Computed values

[r²SCAN+rVV10 on rescaled rev-vdW-DF2 geometries] outward migration of H at the Si-terminated (021) surface of C49-TiSi2, axes a < c < b, the most weakly bound atom of an adsorbed layer of 9.8 H atoms/nm² (8 per cell), with the others left on the surface, from its most stable site 2.37 to 4.73 Å deep to that up to 2.37 Å deep (remark: not checked against measurements; the real surface would probably be partly covered by its own adatoms; metastable, as a structure with another adatom moved lies lower; a lower minimum on the inner side makes the barrier from there higher; the saddle leads to a state with another adatom moved): overall barrier height excluding zero-point energy = 0.01 eV
[r²SCAN+rVV10] glassy InGaZnO4, reaction Zn-O + NH3 → Zn-NH2 + H-O of one molecule with one Zn-O bond, at one 1.97 Å bond picked for a low transition state, with the attacked Zn bonded to 5 O, and the leaving O to 2 Zn, 1 Ga and 1 In at angles of 91°, 104° and 148° to the bond (remark: a learned potential made the glass; other bonds change too; includes a lasting rearrangement of the glass): zero-point energy correction to the pre-reaction complex energy (relative to the free gas and the empty glass) = 0.14 eV
[RPBE//rev-vdW-DF2] surface reaction CH3NC(CH3)NCH2O_ads → CH3NC(CH3)NCH2_ads + O_ads on single-crystal Cu(111) (remark: not checked against measurements): energy change of the surface reaction, each species adsorbed on its own = 0.84 eV
[r²SCAN+rVV10] pristine Rh(111) slab, band of the skeletal bend at C bonded to Ni, O and Rh (mixed with the skeletal bend at Ni bonded to three C and three Rh; skeletal bend at Rh bonded to C, Ni and 9 Rh; the higher in wavenumber of 2 such; 3 modes per cell) at the reacting site after the step Ni(CO)4 → Ni(CO)3* + CO*, 1.0 nm² supercell (remark: such values missed their lab check in r2SCAN+rVV10; the product may have lower forms): harmonic wavenumber of the lowest mode in the band = 400 cm^-1, upper end of the band's harmonic frequency range = 408 cm^-1
[r²SCAN+rVV10//rev-vdW-DF2] O loss from RuO4* to give RuO3* and O* on the Al-terminated (100) facet of RuAl already carrying 16.7 H adatoms per nm², 1.07 nm² surface supercell (remark: the same calculation in rev-vdW-DF2 missed its lab check on clean surfaces' barriers; the saddle has no imaginary mode on a rigid slab; the surface itself rearranges; the layer rearranges into a higher form than its reference, and a lower one may exist): ETS − E(gas-phase reactant) = -7.38 eV, ΔEa,app (covered − clean), with gas-phase reference states = 0.14 eV
[r²SCAN ΔSCF] In-Ga-Zn oxide (amorphous, 3:2:1 metal atomic ratio), In atom (with a share of the trapped electrons; neighbours O at 2.13, 2.21, 2.41 and 2.52 Å; nearest metal In at 2.87 Å; 5.37 Å from the defect) at interstitial H (charge -1; as a hydroxyl; nearest metals Ga at 2.3 Å, Zn at 2.6 Å, In at 2.7 Å, Ga at 2.7 Å and Ga at 3.0 Å) (remark: not checked against measurements; a learned potential made the glass; it may ionize in a larger cell; metals trap two of the electrons, and in HSE06 such forms are almost never as stable as charge +1; without the cell's charged background, about 0.2 eV higher per unit of positive charge): In 3d BE shift vs. mean In BE of the defect-free film = -0.35 eV
[harmonic transition-state theory on optB88-vdW//rev-vdW-DF2] reaction HCOOH* → HCO* + OH* on Ru(10-15) precovered with 2.4 Me-amd per nm², 1.69 nm² cell, Me-amd: N,N'-dimethylacetamidinate (remark: the same calculation in rev-vdW-DF2 missed its lab check on clean surfaces' barriers): decadic logarithm of the forward rate coefficient in s⁻¹ at 200 °C = 10.4, decadic logarithm of the forward rate coefficient in s⁻¹ at 300 °C = 10.6, decadic logarithm of the forward rate coefficient in s⁻¹ at 400 °C = 10.8
[r²SCAN on r²SCAN+rVV10 geometries] 2H-MoS2:F (P63/mmc, [F] = 7.7×10²⁰ cm⁻³, 2.08% of S sites), bulk layered, fixed cell of the undoped crystal (r2SCAN+rVV10), periodic neutral dopants, mirror-only m site, SOC excluded (remark: not checked against measurements; another form is close in energy, and other methods may prefer it; one dopant per cell can't show mixed charge states): number of free carriers each dopant contributes to the host bands = 0.00
[ωB97M-V//ωB97X-D3(BJ)] an intermediate of the gas-phase reaction Ru(C2H5)Cp(CO)2 + Si(NH2)4 → Ru(C2H5)(NH2)(CO)2 + Si(NH2)3(cyclo[CHCHCHCHCH]), singlet, with both the old and the new bonds; second reactant: a molecular model of an amino group; surface modeled: silicon nitride (remark: not checked against measurements): relative enthalpy ΔH at 298 K (isolated reactants taken as zero) = 88.1 kJ mol⁻¹
[HSE06 ΔSCF on r²SCAN geometries] amorphous Ga-Zn oxide (Ga:Zn = 1:5), metal with a share of the trapped electrons at interstitial H (charge -1; with two electrons trapped on metals) (remark: not checked against measurements; a learned potential made the glass; without the cell's charged background, about 0.2 eV higher per unit of positive charge; some sites may ionize in a larger cell; most sites include a lasting rearrangement of the glass; most sites are probably less stable than at charge +1): mean Ga 2p core-level binding-energy shift over 11 Ga sites (relative to the Ga mean in the defect-free film) = -0.58 eV, lowest Ga 2p binding energy shift among 11 Ga sites with respect to the Ga average in the defect-free film = -1.09 eV, Ga 2p chemical shift with respect to the average Ga 2p binding energy in the defect-free film, highest of 11 sites where that atom is gallium = -0.22 eV
[hybrid DFT (HSE06)] carbon [Fd-3m], substitutional Al impurity paired with a substitutional Ge impurity (AlC–GeC), energetically preferred configuration in each charge state: trace of the relaxation volume tensor for q = +1, EF at the VBM = 17.3 Å^3, relaxation volume for q = +1, EF at the CBM = 18.1 Å^3, change in formation energy per unit tensile biaxial strain in the (001) plane for charge state +1 with the Fermi level at the valence band maximum = -893 meV/%, lowest slope of formation energy vs. tensile strain among defect orientations, uniaxial stress along [110], charge +1, Fermi level at the valence band maximum = -597 meV/%, maximum strain derivative of the defect formation energy over orientations, uniaxial tension along [110], charge state +1, Fermi level at the VBM = -288 meV/%
[PW6B95-D3(BJ)//ωB97X-D3(BJ)] gas-phase oxidative addition RhCp + PH3 → RhH(PH2)Cp (remark: the same calculation in ωB97M-V missed its lab check on activation energies; one step's saddle wasn't found in DFT): relative enthalpy of the triplet transition state for step 2 of 2 at 298 K (separated reactants = 0) = -110.7 kJ mol⁻¹
[r²SCAN on HSE06 geometries] HfZrO4 [Pc], Ga on Hf's site next to La on Hf's site, polar orthorhombic phase, Hf and Zr in alternate (001) planes, charge -1, spin 1/2, about C1 symmetry, nucleus: O with 2 Hf at 2.07 to 2.12 Å and 1 Zr at 2.15 Å, 2.62 Å from the atom with the most spin (remark: this charge is never the stable one; in a test radical the isotropic part was over 25% off the all-electron value): isotropic hyperfine parameter a for ¹⁷O = -9.94 MHz, anisotropic ¹⁷O hyperfine coupling constant b (A∥ = a + 2b) = -8.49 MHz
[PBEsol on HSE06 geometries] Si2N2O film on the Si(001) substrate, Si dangling bond (backed by two N and one O) with added F (charge 0; 3.2 Å into the amorphous Si2N2O from the interface; nearest its centre are F at 0.8 Å, Si at 0.8 Å and O at 1.9 Å) in a stack (remark: atoms' shifts narrowly missed their lab check; one small model of the interface): initial-state contribution to the defect-induced O 1s binding-energy shift of an atom 3.0 Å from the defect's center = -0.28 eV, initial-state contribution to the defect-induced O 1s binding-energy shift of an atom 3.1 Å from the defect's center = 0.00 eV, defect-induced Si 2p XPS binding energy shift in the initial-state approximation for the one atom of the lower-valued of 2 types located 3.1 Å from the center of the defect = -0.03 eV, defect-induced initial-state Si 2p binding-energy shift for one atom 3.1 Å from the defect center (higher-valued of 2 site types at that distance) = 0.05 eV, initial-state contribution to the defect-induced Si 2p binding-energy shift of an atom 3.2 Å from the defect's center = 0.02 eV, initial-state contribution to the defect-induced Si 2p binding-energy shift of an atom 3.4 Å from the defect's center = 0.12 eV
[PBE0-D3(BJ)//ωB97X-D3(BJ)] gaseous ScCl2(NMe2), name: dichloro(dimethylamido)scandium (remark: not checked against measurements): vertical ionisation energy (VIE) = 8.74 eV, adiabatic ionization energy = 8.12 eV, vertical first electron affinity = 0.89 eV, adiabatic electron affinity = 1.12 eV, negative-ion vertical detachment energy = 1.32 eV
[DFT (r2SCAN)] amorphous In-Zn oxide (In:Zn = 2:1), In atom (bonded to 6 O at 2.17 to 2.29 Å), defect-free, quenched sample 3 (remark: such values missed their lab check, which had only other elements; a learned potential made the glass): indium-115 quadrupolar coupling C_Q = 136 MHz, electric-field-gradient (EFG) asymmetry η = 0.53
[B3LYP-D4/C-PCM] second transition state in the aqueous cleavage of the Si-Si bond of SiF3-SiH2PH2 (a cluster model of phosphorus-doped silicon) by HF, 3 further explicit waters, etchant at 1 mol/L, associative path; at this point: Si-Si breaks and H transfer: r(Si–Si_leaving) = 3.101 Å, absolute value of the imaginary frequency = 162 cm^-1
[RPBE-D3//r²SCAN+rVV10] Zn(CH2CH3)2 on a clean GaP(110) slab, molecular adsorbate, areal density 0.80 nm⁻² (remark: the same calculation in r2SCAN+rVV10 missed its lab check; at best metastable, as a reacted form is lower in r2SCAN+rVV10): E_ads (negative for stable adsorption) = -0.85 eV
[B3LYP-D4/C-PCM] second saddle point for aqueous scission of the Si-N bond in Si(OH)3-NHSiH3 by the F⁻ anion (silicon nitride cluster model), 6 further explicit waters, etchant at 1 mol/L, associative path; at this point: H transfer: Si–N(leaving group) distance = 1.901 Å, absolute value of the imaginary frequency = 1022 cm^-1
[HSE06 on r²SCAN geometries] In-Ga-Zn oxide (amorphous, 3:1:2 metal atomic ratio), Ga atom (bonded to 5 O; 3.23 Å from the defect) at an O vacancy with one H 3.6 Å away (charge -1; as H on metal; the missing O was bonded to 3 In and 1 Ga; the metals nearest to the vacant site are Zn at 1.5 Å, Ga at 1.6 Å, In at 2.5 Å, Zn at 2.8 Å and Zn at 3.5 Å) (remark: such values missed their lab check; a learned potential made the glass; it may ionize in a larger cell; metals trap two of the electrons, and in HSE06 such forms are almost never as stable as charge +1): quadrupole interaction constant C_Q of the ⁷¹Ga nucleus = 26.5 MHz
[DFT (r2SCAN)] amorphous In-Zn-O with In:Zn = 1:2, O atom (bonded to 2 In and 2 Zn; to 1 In and 2 Zn without the defect; 3.96 Å from the defect) at an O vacancy (charge +2; the missing O was bonded to 1 In and 3 Zn; nearest metals Zn at 2.0 Å, Zn at 2.1 Å, Zn at 2.5 Å, In at 2.8 Å and In at 2.9 Å) (remark: not checked against measurements; a learned potential made the glass; includes a lasting rearrangement of the glass; without the cell's charged background, about 0.2 eV higher per unit of positive charge; with the core hole its sign may differ): initial-state contribution to the O 1s binding energy shift from the average over O atoms in the defect-free film = -0.01 eV, initial-state O 1s core-level shift (CLS) from the same atom's binding energy in the pristine structure = 0.36 eV
[harmonic transition-state theory on RPBE//rev-vdW-DF2] H2O* → OH* + H* on Ir(111) with 2.5 Me-amd per nm², 1.61 nm² cell, Me-amd: N,N'-dimethylacetamidinate: decadic logarithm of the forward rate coefficient in s⁻¹ at 200 °C = 0.7, decadic logarithm of the forward rate coefficient in s⁻¹ at 300 °C = 2.5, decadic logarithm of the forward rate coefficient in s⁻¹ at 400 °C = 3.8, log10 kb (s⁻¹ per site, unit coverages) at 300 °C = 8.7, log₁₀ of the reaction probability per gas-surface collision at 300 °C, without blocking by the layer = -8.7
[harmonic transition-state theory on rev-vdW-DF2] the reaction NbBr5* → NbBr4* + Br* on Si-terminated NbSi2(10-12) precovered with 13.7 Si per nm², 1.53 nm² cell (remark: this method missed its lab check on clean surfaces' barriers; the layer has a lower arrangement that the search missed; the barrier may be too high, as the path starts above the reactants' lowest state; the surface itself rearranges; may be too fast, as any rise to the separated fragments isn't counted): log10 of the reactive uptake coefficient per gas-surface collision at T = 300 °C = 0.0
[hybrid DFT (HSE06)] monoclinic hafnium dioxide [P21/c], S atom occupying an O lattice site paired with a Ti atom occupying a Hf lattice site (SO–TiHf), charge -2, spin 1, on the O site with 3 Hf at a mean 2.08 Å, about C1 symmetry, nucleus: Ti with 6 O at 2.16 to 2.31 Å and 1 S at 2.33 Å, part of the defect and with the most spin (remark: transition-metal guests' couplings missed their lab check; much of the isotropic part may be the PAW potential's error; the orbital term is left out, and may be large): smallest-magnitude principal value of the ⁴⁷Ti hyperfine tensor = 30.7 MHz, ⁴⁷Ti principal hyperfine coupling constant (intermediate in magnitude) = 39.0 MHz, ⁴⁷Ti hyperfine matrix eigenvalue with the largest absolute value = 40.0 MHz, core correction A1c to the isotropic ⁴⁷Ti HFCC = 47.3 MHz
[r²SCAN+rVV10] layered hexagonal (held flat) Al0.67Sc0.33N with Mg on 4.17% of the cation sites and Si on 4.17% of the cation sites, stress-free, one quasi-random Al28Sc16Si2Mg2N48 cell: effective coordination number (ECN) of Mg = 4.6, average bond length of Mg = 2.105 Å, effective coordination number (ECN) of N = 4.5, average bond length of N = 2.010 Å
[DFT (r2SCAN)] osmium [P63/mmc], tellurium on an osmium site at an I2-type (0001) stacking fault (remark: not checked against measurements; the reference site may not be converged): E_seg at the site nearest the fault plane, negative for binding = -1.093 eV
[r²SCAN+rVV10] pristine molybdenum (110) substrate, surface Mo atom (bonded to H and 10 Mo, and to Al of the adsorbate; level with the adsorbate-free surface's top heavy atom) beside the adsorbed product of the step AlHMe2 → AlMe2* + H*, adsorbed at an areal density of 0.89/nm² (remark: the product may have lower forms): bond distance R(Mo–H) = 1.90 Å, shortest Mo–Mo bond length = 2.64 Å, maximum Mo–Mo bond length = 3.25 Å, surface–adsorbate Mo–Al bond length = 2.79 Å
[G0W0@ωB97X-D3(BJ)//ωB97X-D3(BJ)] gaseous SiH(SiH3)2, name: hydridobis(silyl)silicon (remark: not checked against measurements): ionisation energy of occupied level 1, counted from the highest, degenerate levels grouped = 8.2 eV, ionisation energy of occupied level 2, counted from the highest, degenerate levels grouped = 10.2 eV, ionisation energy of occupied level 3, counted from the highest, degenerate levels grouped = 10.5 eV, ionisation energy of occupied level 4, counted from the highest, degenerate levels grouped = 11.6 eV, ionisation energy of occupied level 5, counted from the highest, degenerate levels grouped = 12.7 eV, ionisation energy of occupied level 6, counted from the highest, degenerate levels grouped = 13.0 eV
[r²SCAN+rVV10] adsorbate-free β-Si3N4(0001) surface, band of the C-H stretch of CH3 bonded to two Si (the 3rd highest in wavenumber of 3 such; one mode per cell) at the reacting site after the step SiMe3(NMe2) → SiMe3* + NMe2*, 1.5 nm² supercell (remark: such values missed their lab check in r2SCAN+rVV10; the product may have lower forms): harmonic frequency = 2576 cm^-1, Morse-corrected vibrational frequency = 2362 cm^-1, harmonic wavenumber after deuteration (H → D) = 1870 cm^-1
[rev-vdW-DF2] SiH adsorbed on Co/Si-terminated CoSi2(110): total net Bader charge summed over the adsorbate atoms = 0.11 e, adsorption-induced work function shift Δφ for a surface area of 1.21 nm² per adsorbate = -0.14 eV, highest harmonic wavenumber of the adsorbate = 2097 cm^-1
[PBEsol on HSE06 geometries] A-lanthanum(III) oxide, Al atom occupying a La lattice site paired with an Y atom occupying a La lattice site (AlLa–YLa), charge -1, spin 1/2, about Cs symmetry, nucleus: La with 7 O at 2.36 to 2.72 Å, 6.96 Å from the atom with the most spin (remark: the isotropic part lacks core polarization): isotropic HFCC for lanthanum-139 = 12.6 MHz, ¹³⁹La dipolar hyperfine term A_dip (A∥ = A_iso + 2A_dip) = -0.34 MHz
[DFT (PBEsol)] hydroxylated α-Al2O3(0001) surface with 15.3 bridging OH groups per nm², band of the Al-O stretch of O bonded to two Al and Hf (mixed with the bend of CH bonded to two C; one mode per cell) at the reacting site after the step O-H* + Hf(MeCp)2Me(OMe) → O-Hf(MeCp)2(OMe)* + CH4, 1.4 nm² supercell (remark: not checked against measurements; the product may have lower forms; rough, from few k-points): IR band intensity per simulation cell (sum over both field directions parallel to the surface) = 79 km/mol